Simulation summary

[DFT-r2SCAN] RbK2LiGe2Si2 (space group Pmmn), (010) surface: surface energy γ = 0.25 J/m^2
[DFT-r2SCAN] (001)-oriented intermetallic TiTa2Co9 surface (space group P4/mmm): surface energy γ = 2.54 J/m^2
[DFT-r2SCAN] intermetallic Pt4CuIn4 (space group P-6m2): calculated VBM–CBM gap = 0.00 eV
[r2SCAN+rVV10] Cr(NH3)4ICl2 (space group C2/m): maximum local magnetic moment = 2.52 μ_B, saturation magnetization = 0.00 T, ferromagnetic stabilization energy relative to the lowest competing magnetic order = -1 meV per magnetic atom
[r2SCAN+rVV10] intermetallic Cu3InAlBi3 (space group P1): volume = 22.0 Å^3/atom
[DFT-r2SCAN] intermetallic Sc4MgMn (space group F-43m): maximum local magnetic moment = 3.42 μ_B, saturation magnetization = 0.05 T, absolute spin polarisation at the Fermi level = 20 %, ferromagnetic stabilization energy relative to the lowest competing magnetic order = 62 meV per magnetic atom
[DFT-r2SCAN] titanium ruthenium oxide Ti3RuO8 (space group Immm): ΔEf = -2.75 eV per atom
[DFT-r2SCAN] CuMn2Cr2VS8 (space group Imm2): shear modulus of elasticity = 33 GPa, Young's modulus = 88 GPa